Calculated properties

SevenNet-l3i5 (machine-learned potential) run on NiMn2Te4 in Fd-3m finished: G_H = 17.96 GPa, VRH Young's modulus = 47.38 GPa, elastic stiffness constant C11 = 67.19 GPa, elastic stiffness constant C12 = 31.97 GPa, elastic stiffness constant C44 = 18.19 GPa
PET-OMat-S (machine-learned potential) run on BaSrSbCl in P4/mmm, on the lattice of BaSrAsCl finished: G_H = 18.78 GPa, VRH Young's modulus = 49.07 GPa, elastic stiffness constant C11 = 67.83 GPa, elastic stiffness constant C12 = 44.64 GPa, elastic stiffness constant C13 = 9.49 GPa, elastic stiffness constant C33 = 118.7 GPa
PET-MAD-S 1.6+D3(BJ) (machine-learned potential) run on tausonite (SrTiO3) finished: G_H = 118.3 GPa, VRH Young's modulus = 291.2 GPa, elastic stiffness constant C11 = 343.5 GPa, elastic stiffness constant C12 = 98.61 GPa, elastic stiffness constant C44 = 115.6 GPa, Poisson's ratio from the Hill-averaged bulk and shear moduli = 0.231 [expt.: shear modulus = 115 GPa, Young's modulus = 267 GPa, C11 = 318 GPa (cubic, single crystal, 298 K), C12 = 102.5 GPa (cubic perovskite, single crystal, 295 K), C44 = 121.5 GPa (cubic, single crystal, 298 K), Poisson's ratio = 0.232 (bulk)]
MACE-MPA-0 (machine-learned potential) run on SiGe in P-3m1 finished: G_H = 44.84 GPa, VRH Young's modulus = 112.9 GPa, elastic stiffness constant C11 = 142.0 GPa, elastic stiffness constant C12 = 54.07 GPa, elastic stiffness constant C13 = 38.12 GPa, elastic stiffness constant C33 = 157.3 GPa
MACE-MPA-0 (machine-learned potential) run on LiCu7O4 in C2/m finished: G_H = 11.82 GPa, VRH Young's modulus = 34.13 GPa, Poisson's ratio from the Hill-averaged bulk and shear moduli = 0.444, polycrystalline longitudinal elastic wave velocity v_l = 4.646 km s⁻¹, polycrystalline transverse sound velocity = 1.472 km s⁻¹, elastic-constant Debye temperature T_D = 211.7 K
rigid-ion Morse (force field) run on Ba2CaTi3O9 in Cmm2 (remark: doubtful) finished: G_H = 88.71 GPa, VRH Young's modulus = 225.9 GPa, Poisson's ratio from the Hill-averaged bulk and shear moduli = 0.274, polycrystalline longitudinal elastic wave velocity v_l = 7.262 km s⁻¹, polycrystalline transverse sound velocity = 4.054 km s⁻¹, elastic-constant Debye temperature T_D = 581.3 K
r2SCAN+rVV10 run on MoCrS4 in P-6m2 finished: G_H = 38.53 GPa, VRH Young's modulus = 94.03 GPa, elastic stiffness constant C11 = 225.0 GPa, elastic stiffness constant C12 = 58.80 GPa, elastic stiffness constant C13 = 10.56 GPa
PET-OMat-S (machine-learned potential) run on In3Al3N4P2 in Cm finished: G_H = 41.64 GPa, VRH Young's modulus = 110.7 GPa, Poisson's ratio from the Hill-averaged bulk and shear moduli = 0.329, empirically estimated Vickers hardness = 6.288 GPa, polycrystalline longitudinal elastic wave velocity v_l = 5.883 km s⁻¹, polycrystalline transverse sound velocity = 2.971 km s⁻¹
MEAM (force field) run on MnFeNi6 in Fm-3m finished: G_H = 75.20 GPa, VRH Young's modulus = 197.8 GPa, elastic stiffness constant C11 = 243.2 GPa, elastic stiffness constant C12 = 145.9 GPa, elastic stiffness constant C44 = 100.7 GPa
BLYP run on Sn2GeSeTe2 in P-3m1 finished: G_H = 26.80 GPa, VRH Young's modulus = 64.85 GPa, elastic stiffness constant C11 = 70.85 GPa, elastic stiffness constant C12 = 16.91 GPa, elastic stiffness constant C13 = 24.17 GPa
PBEsol run on fluorite-type SnO2 in Fm-3m finished: G_H = 63.06 GPa, VRH Young's modulus = 171.9 GPa, elastic stiffness constant C11 = 507.5 GPa, elastic stiffness constant C12 = 59.17 GPa, elastic stiffness constant C44 = 16.67 GPa, Poisson's ratio from the Hill-averaged bulk and shear moduli = 0.363 [expt.: SnO2 (P42/mnm): shear modulus = 101.7 GPa, Young's modulus = 263 GPa (298 K); SnO2 (rutile, P42/mnm): Poisson's ratio = 0.294 (298 K, Hill average from single-crystal constants, ultrasonic pulse)]
PET-MAD-S 1.6 (machine-learned potential) run on SnSi5 in P3m1, constrained to the GeSi5 lattice finished: G_H = 44.72 GPa, VRH Young's modulus = 118.0 GPa, elastic stiffness constant C11 = 172.2 GPa, elastic stiffness constant C12 = 78.65 GPa, elastic stiffness constant C13 = 69.32 GPa, elastic stiffness constant C33 = 202.3 GPa
SevenNet-0 (machine-learned potential) run on NaY3S3TeSe in P-6 finished: G_H = 4.93 GPa, VRH Young's modulus = 14.01 GPa, elastic stiffness constant C11 = 41.85 GPa, elastic stiffness constant C12 = 36.62 GPa, elastic stiffness constant C13 = 16.13 GPa, elastic stiffness constant C33 = 48.50 GPa
SevenNet-0 (machine-learned potential) run on IrAl5Cu in P-6m2 finished: G_H = 29.89 GPa, VRH Young's modulus = 82.71 GPa, elastic stiffness constant C11 = 153.5 GPa, elastic stiffness constant C12 = 100.4 GPa, elastic stiffness constant C13 = 90.56 GPa, elastic stiffness constant C33 = 201.7 GPa
MACE-MPA-0 (machine-learned potential) run on TiMo4Cr3N8 in P3m1 finished: G_H = 167.2 GPa, VRH Young's modulus = 433.9 GPa, elastic stiffness constant C11 = 568.8 GPa, elastic stiffness constant C12 = 232.4 GPa, elastic stiffness constant C13 = 235.6 GPa, elastic stiffness constant C33 = 684.8 GPa
PET-OMAD-S (machine-learned potential) run on rhombohedral LiNbO3 in R3c finished: G_H = 68.21 GPa, VRH Young's modulus = 169.8 GPa, elastic stiffness constant C11 = 201.2 GPa, elastic stiffness constant C12 = 50.21 GPa, elastic stiffness constant C13 = 67.73 GPa, elastic stiffness constant C33 = 226.4 GPa [expt.: shear modulus = 68 GPa, Young's modulus = 170 GPa, C11 = 203 GPa (single crystal), C12 = 53 GPa (single crystal), C13 = 75.2 GPa (single crystal, constant electric field), C33 = 245 GPa (single crystal, constant field)]
CHGNet 0.3.0 (machine-learned potential) run on SiSn in Fm-3m finished: G_H = 26.43 GPa, VRH Young's modulus = 62.21 GPa, total-energy difference E − E_P3m1 = 236.0 meV per atom, Poisson's ratio from the Hill-averaged bulk and shear moduli = 0.177, polycrystalline longitudinal elastic wave velocity v_l = 3.650 km s⁻¹, polycrystalline transverse sound velocity = 2.287 km s⁻¹
SevenNet-0 (machine-learned potential) run on Ag3Cu3Sn2 in Pm finished: G_H = 14.92 GPa, VRH Young's modulus = 42.43 GPa
SevenNet-0 (machine-learned potential) run on In2GaAlS6 in P-6m2 finished: G_H = 19.61 GPa, VRH Young's modulus = 53.90 GPa, elastic stiffness constant C11 = 92.55 GPa, elastic stiffness constant C12 = 71.64 GPa, elastic stiffness constant C13 = 52.11 GPa, elastic stiffness constant C33 = 108.0 GPa
PET-OMat-S (machine-learned potential) run on CuIrAl in Pmmm finished: G_H = 57.17 GPa, VRH Young's modulus = 151.8 GPa, Poisson's ratio from the Hill-averaged bulk and shear moduli = 0.328, polycrystalline longitudinal elastic wave velocity v_l = 4.852 km s⁻¹, polycrystalline transverse sound velocity = 2.457 km s⁻¹, elastic-constant Debye temperature T_D = 321.9 K
MACE-MPA-0 (machine-learned potential) run on Pt2HgS3 in P-3m1 finished: G_H = 9.69 GPa, VRH Young's modulus = 27.46 GPa, elastic stiffness constant C11 = 119.9 GPa, elastic stiffness constant C12 = 54.32 GPa, elastic stiffness constant C13 = 35.08 GPa, elastic stiffness constant C33 = 54.56 GPa
MACE-MPA-0 (machine-learned potential) run on LiOsPb2O6 in Fm-3m finished: G_H = 25.54 GPa, VRH Young's modulus = 68.90 GPa, elastic stiffness constant C11 = 92.14 GPa, elastic stiffness constant C12 = 67.98 GPa, elastic stiffness constant C44 = 41.93 GPa
PET-MAD-S 1.6 (machine-learned potential) run on Sn2Ge3SiN8 in Pm finished: G_H = 64.09 GPa, VRH Young's modulus = 167.2 GPa, Poisson's ratio from the Hill-averaged bulk and shear moduli = 0.305, empirically estimated Vickers hardness = 9.678 GPa, polycrystalline longitudinal elastic wave velocity v_l = 6.546 km s⁻¹, polycrystalline transverse sound velocity = 3.470 km s⁻¹
PET-OMAD-S (machine-learned potential) run on Pt8In2Sb in P4/mmm finished: G_H = 57.11 GPa, VRH Young's modulus = 156.1 GPa, elastic stiffness constant C11 = 247.9 GPa, elastic stiffness constant C12 = 164.1 GPa, elastic stiffness constant C13 = 171.1 GPa, elastic stiffness constant C33 = 241.7 GPa